First-principles data

r²SCAN shifted to the HSE06 gap with spin–orbit coupling predicts that K₂Po(OH)₆ (No. 148) has a n⊥c (λ = 589 nm) of 1.86 and a refractive index at 589 nm for light polarized along c of 1.87.
r²SCAN+rVV10 shifted to the HSE06 gap predicts that K₂TlGdI₆ (No. 5) has a refractive index at 589 nm nearly parallel to a* of 1.90, an index of refraction at 589 nm for light polarized 8° from the c-axis of 1.91 and an index of refraction along b at a wavelength of 589 nm of 1.92.
r²SCAN+rVV10 shifted to the HSE06 gap predicts that CsAgB2Cl8 (P-3) has a n⊥c (λ = 589 nm) of 1.78 and a refractive index at 589 nm for light polarized along c of 1.77.
r²SCAN shifted to the HSE06 gap gives Ti₃Pt₄As₄ (No. 121) a n⊥c (λ = 589 nm) of 5.35 and a refractive index at 589 nm for light polarized along c of 5.20.
r²SCAN shifted to the HSE06 gap gives Ca₃Zr₂SnN₆ (No. 12) a n(589 nm, E ⊥ ab) of 2.72, an index of refraction along b at a wavelength of 589 nm of 2.99 and a na(589 nm) of 2.99.
r²SCAN shifted to the HSE06 gap predicts that Ca₂CuO₂I (No. 166) has a n⊥c (λ = 589 nm) of 2.11 and a refractive index at 589 nm for light polarized along c of 2.04.
r²SCAN+U+rVV10 shifted to the HSE06 gap predicts that NaPuVCl₆ (No. 163) has a n⊥c (λ = 589 nm) of 1.83 and a refractive index at 589 nm for light polarized along c of 1.75.
r²SCAN+U shifted to the HSE06 gap gives CoSO4 (Pnma) a na(589 nm) of 1.72, an index of refraction along b at a wavelength of 589 nm of 1.73 and a refractive index at 589 nm for light polarized along c of 1.72.